Simulation summary

Compound & System & Functional & Shortest bond length Hf-O [Å] & Longest bond length Hf-O [Å] & Bond length Hf-N (to the adsorbate) [Å] \\
\hline
bare monoclinic HfO2(-111) & surface Hf atom (bonded to 6 O, and to N of the adsorbate; 1.3 Å below the adsorbate-free surface's top heavy atom) beside intact adsorbed NMe3, coverage 0.76 per nm² & r2SCAN+rVV10 & 2.06 & 2.22 & 2.49 \\